{"formula": "HfZrTi2Si8", "sg": "Cm", "case": "+2.4% biaxial strain in the (001) plane", "xc": "PBE", "electronic DOS in a window of about ±0.4 eV centered on the Fermi energy [states/eV per atom]": 0.310, "ΔE vs. the undeformed cell [meV per atom]": 16.37, "mean in-plane stress σ∥ (positive = tensile) [GPa]": 6.686}
{"formula": "Cr5Te8", "sg": "P-3m1", "case": "+2% biaxial strain in the (0001) plane", "xc": "PBE", "electronic DOS in a window of about ±0.4 eV centered on the Fermi energy [states/eV per atom]": 0.458, "spin polarisation near the Fermi level [%]": 65.02, "maximum spin magnetic moment on a single atom [μB]": 3.035, "ΔE vs. the undeformed cell [meV per atom]": 4.900, "mean in-plane stress σ∥ (positive = tensile) [GPa]": 1.455}
{"formula": "AlCu", "sg": "R-3m", "xc": "PBE+D3(BJ)", "electronic DOS in a window of about ±0.4 eV centered on the Fermi energy [states/eV per atom]": 0.324}
{"formula": "WRe3O12", "sg": "Pm", "case": "on the lattice of WMo3O12", "xc": "r2SCAN+rVV10", "remark": "doubtful", "electronic DOS in a window of about ±0.4 eV centered on the Fermi energy [states/eV per atom]": 0.287}
{"formula": "Hf3Ni2Si3", "sg": "Cmcm", "xc": "PBEsol", "electronic DOS in a window of about ±0.4 eV centered on the Fermi energy [states/eV per atom]": 0.487}
{"formula": "TiMo2ReTe8", "sg": "P-6m2", "case": "at 4 GPa", "xc": "LDA", "electronic DOS in a window of about ±0.4 eV centered on the Fermi energy [states/eV per atom]": 0.473}
{"formula": "W3TaSe6Te2", "sg": "Pmm2", "xc": "LDA", "remark": "doubtful", "electronic DOS in a window of about ±0.4 eV centered on the Fermi energy [states/eV per atom]": 0.278}
{"formula": "TiV3O8", "sg": "Cm", "case": "-2.4% biaxial strain in the (001) plane", "xc": "r²SCAN", "electronic DOS in a window of about ±0.4 eV centered on the Fermi energy [states/eV per atom]": 0.245, "spin polarisation near the Fermi level [%]": 99.72, "maximum spin magnetic moment on a single atom [μB]": 1.238, "ΔE vs. the undeformed cell [meV per atom]": 15.10, "mean in-plane stress σ∥ (positive = tensile) [GPa]": -8.291}
{"formula": "Hf2TiNb3N6", "sg": "P3m1", "case": "+3% uniaxial strain along [11-20]", "xc": "LDA", "electronic DOS in a window of about ±0.4 eV centered on the Fermi energy [states/eV per atom]": 0.406, "ΔE vs. the undeformed cell [meV per atom]": 9.811, "σ_uniaxial (tensile > 0) [GPa]": 10.04}
{"formula": "Al3V3N8", "sg": "P-6", "xc": "PBE", "remark": "doubtful", "electronic DOS in a window of about ±0.4 eV centered on the Fermi energy [states/eV per atom]": 0.163}
{"formula": "Ta3Nb3C2N4", "sg": "Cm", "case": "at 2.5 GPa", "xc": "PBEsol", "electronic DOS in a window of about ±0.4 eV centered on the Fermi energy [states/eV per atom]": 0.332}
{"formula": "Nb2Mo2SSe7", "sg": "P3m1", "xc": "LDA", "electronic DOS in a window of about ±0.4 eV centered on the Fermi energy [states/eV per atom]": 0.390}